Simulation summary

r²SCAN predicts that TiHfC (P3m1) has a Ti NQCC (absolute value) of 3.63 MHz, a highest pure quadrupole resonance frequency of titanium of 0.777 MHz, an EFG tensor eigenvalue V_zz for C of 0.27 ×10²¹ V/m² and an asymmetry parameter η of the C EFG tensor of 0.00.